First-principles data

With PBEsol+DMFT, we obtain for Ti2Sn3S10 [P-3m1] a largest lasting moment of a d shell in the paramagnet of 0.000 μB and a largest instantaneous moment of a d shell of 1.419 μB.
With PBEsol+DMFT, we obtain for Ti2W3 [R-3m] a largest lasting moment of a d shell in the paramagnet of 0.189 μB, a largest instantaneous moment of a d shell of 1.611 μB and a mass enhancement of the quasiparticles of 1.112.
With PBEsol+DMFT, we obtain for Nb2Zn [I4/mcm] a largest lasting moment of a d shell in the paramagnet of 0.125 μB, a largest instantaneous moment of a d shell of 1.781 μB and a mass enhancement of the quasiparticles of 1.124.
Calculations on ZrMoSe3Te [P3m1] (pressure: 2 GPa) with PBEsol+DMFT yield a largest lasting moment of a d shell in the paramagnet of 0.028 μB, a largest instantaneous moment of a d shell of 1.784 μB and a mass enhancement of the quasiparticles of 1.002.
Calculations on ordered Zr0.5Ti0.5Si [Pmn2_1] with PBEsol+DMFT yield a largest lasting moment of a d shell in the paramagnet of 0.039 μB, a largest instantaneous moment of a d shell of 1.631 μB and a mass enhancement of the quasiparticles of 1.079.
With PBEsol+DMFT, we obtain for CrIrTe [Cmcm] (+3.6% shear strain between [010] and [001]) a largest lasting moment of a d shell in the paramagnet of 0.247 μB, a largest instantaneous moment of a d shell of 2.005 μB and a mass enhancement of the quasiparticles of 1.248.
With PBEsol+DMFT, we obtain for FePdRhGe [F-43m] a largest lasting moment of a d shell in the paramagnet of 2.713 μB and a largest instantaneous moment of a d shell of 2.851 μB.
Calculations on LaCo2Si2 [Fmmm] with PBEsol+DMFT yield a largest lasting moment of a d shell in the paramagnet of 0.191 μB, a largest instantaneous moment of a d shell of 1.394 μB and a mass enhancement of the quasiparticles of 1.274.
With PBEsol+DMFT, we obtain for L12 MnNi3 [Pm-3m] (+1.6% biaxial strain in the (001) plane) a largest lasting moment of a d shell in the paramagnet of 3.470 μB and a largest instantaneous moment of a d shell of 3.644 μB.
With PBEsol+DMFT, we obtain for Nb3Pd [Pm-3n] a largest lasting moment of a d shell in the paramagnet of 0.153 μB, a largest instantaneous moment of a d shell of 1.755 μB and a mass enhancement of the quasiparticles of 1.152.
Calculations on Rh2ZnIn [P4/mmm] with PBEsol+DMFT yield a largest lasting moment of a d shell in the paramagnet of 0.037 μB, a largest instantaneous moment of a d shell of 1.110 μB and a mass enhancement of the quasiparticles of 1.146.
With PBEsol+DMFT, we obtain for SrRuP [P4/nmm] a largest lasting moment of a d shell in the paramagnet of 0.071 μB, a largest instantaneous moment of a d shell of 1.421 μB and a mass enhancement of the quasiparticles of 1.057.
Calculations on MgYScNi2 [I-4m2] with PBEsol+DMFT yield a largest lasting moment of a d shell in the paramagnet of 0.038 μB, a largest instantaneous moment of a d shell of 0.977 μB and a mass enhancement of the quasiparticles of 1.082.
Calculations on KRuO3 [P2_1/m] with PBEsol+DMFT yield a largest lasting moment of a d shell in the paramagnet of 0.754 μB, a largest instantaneous moment of a d shell of 1.730 μB and a mass enhancement of the quasiparticles of 1.978.
Calculations on MgTiRhGa [F-43m] with PBEsol+DMFT yield a largest lasting moment of a d shell in the paramagnet of 0.000 μB and a largest instantaneous moment of a d shell of 1.658 μB.
With PBEsol+DMFT, we obtain for AuPd2 [Fm-3m] a largest lasting moment of a d shell in the paramagnet of 0.110 μB, a largest instantaneous moment of a d shell of 0.692 μB and a mass enhancement of the quasiparticles of 1.170.
With PBEsol+DMFT, we obtain for TiSiC2 [R3m] a largest lasting moment of a d shell in the paramagnet of 0.025 μB and a largest instantaneous moment of a d shell of 1.463 μB.
With PBEsol+DMFT, we obtain for NiGaAl [F-43m] a largest lasting moment of a d shell in the paramagnet of 0.017 μB, a largest instantaneous moment of a d shell of 0.942 μB and a mass enhancement of the quasiparticles of 1.077.
With PBEsol+DMFT, we obtain for ordered RhSn1.5Ge0.5 [Fmm2] a largest lasting moment of a d shell in the paramagnet of 0.043 μB, a largest instantaneous moment of a d shell of 1.163 μB and a mass enhancement of the quasiparticles of 1.056.
With PBEsol+DMFT, we obtain for Cu2Co2PtNi [P4/mmm] a largest lasting moment of a d shell in the paramagnet of 1.483 μB, a largest instantaneous moment of a d shell of 1.825 μB and a mass enhancement of the quasiparticles of 4.690.
With PBEsol+DMFT, we obtain for MgCrBr6 [R-3] a largest lasting moment of a d shell in the paramagnet of 2.743 μB and a largest instantaneous moment of a d shell of 3.081 μB.
Calculations on FeIr7 [Fm-3m] with PBEsol+DMFT (remark: not the ground state) yield a largest lasting moment of a d shell in the paramagnet of 1.626 μB, a largest instantaneous moment of a d shell of 2.348 μB and a mass enhancement of the quasiparticles of 1.575.
Calculations on Mo2RuAl [Immm] with PBEsol+DMFT yield a largest lasting moment of a d shell in the paramagnet of 0.068 μB, a largest instantaneous moment of a d shell of 1.748 μB and a mass enhancement of the quasiparticles of 1.119.
With PBEsol+DMFT, we obtain for Co5Al4Sn [P4/mmm] a largest lasting moment of a d shell in the paramagnet of 0.211 μB, a largest instantaneous moment of a d shell of 1.331 μB and a mass enhancement of the quasiparticles of 1.436.